At the HSE06@PBE level, the (001) surface of CaWO4 (space group I41/a) (5.8 Å film) shows a calculated smallest direct gap of 6.094 eV.
According to PBE+D3(BJ), MoSeTe (space group #11) has an a-axis lattice constant of 6.142 Å, a b of 3.343 Å, a unit-cell parameter c of 13.29 Å, a density ρ of 7.419 g/cm^3, an average nearest-neighbor distance of 2.615 Å and a β (conventional cell) of 97.06 °.
According to PBE+D3, a sheet of Sb2Te2Se has a calculated band-gap energy of 0.91 eV.
At the DFT-r2SCAN level, rock-salt strontium selenide shows an a-axis lattice constant of 6.278 Å, a density ρ of 4.473 g/cm^3, an average nearest-neighbor distance of 3.139 Å and a mean Se–neighbor distance (6 nearest neighbors) of 3.139 Å. Measurements on it find a = 6.237 Å and a density of 4.53 g/cm³ (rock-salt, calculated density).
At the DFT-PBEsol level, a (110)-oriented MgMnN2 surface (space group #122) (thickness t = 4.8 Å) (remark: doubtful) shows an E_surf of 1.45 J/m2.
At the DFT-PBEsol level, a (100)-oriented TiCoSi surface (space group #62) (thickness t = 12.1 Å) shows an average nearest-neighbor distance of 2.327 Å, a slab thickness between the outermost nuclei of 11.93 Å and a min. internuclear distance of 2.171 Å.
According to TPSS, the neutral Vac_{Ge} defect (site 1 of 2) in SnGe2SiO8 (space group #35) (periodic cell with 24 atoms) has a total magnetization of the cell of 3.984 Bohr magnetons and a maximum local spin moment of 0.582 Bohr magnetons.
According to PET-MAD-S 1.6 (machine-learned potential), the (11-20) surface of HfSiC2 (space group R3m) (9.8 Å film) has an E_surf of 1.52 J/m2.